First-principles data

interstitial H near the interface of amorphous HfO2 on amorphous In2O3, 3.0 Å into the amorphous HfO2 from interface 2, bonded to 1 O at charge +1, bonded to 3 Hf at charge -1 by HSE06 (remark: one site in one model; one charge is only metastable; not converged with the cell's size; this method missed its lab check) => +1/-1 trap level above the valence band edge of amorphous In2O3 3.42 eV, depth of the (+1/-1) defect level below the conduction band edge of amorphous In2O3 -1.38 eV, +1/-1 trap level above the valence band edge of amorphous HfO2 3.44 eV, depth of the (+1/-1) defect level below the conduction band edge of amorphous HfO2 2.12 eV